Simulation summary

SiHCl$_{3}$ on CH$_{2}$CHCH$_{2}$-covered, Si-terminated NiSi$_{2}$(111) (CH$_{2}$CHCH$_{2}$ coverage 5.2 nm⁻²) (supercell area of 1.15 nm²) was studied in rev-vdW-DF2 (remark: the surface itself rearranges; the layer has a lower arrangement that the search missed; the search may have missed a lower arrangement of the layer), where its d$_{max}$(Cl-Si) within the adsorbate equals 2.05 Å and its length of the Si–H bond in the adsorbed state equals 1.48 Å.
Within rev-vdW-DF2, Si$_{2}$Cl$_{6}$ on PF$_{3}$-covered, Si-terminated Mo$_{3}$Si(110) (PF$_{3}$ coverage 3.0 nm⁻²) (supercell area of 1.35 nm²) is found to have a d$_{max}$(Cl-Si) within the adsorbate of 2.06 Å and a d(Si–Si) in the adsorbate of 2.38 Å.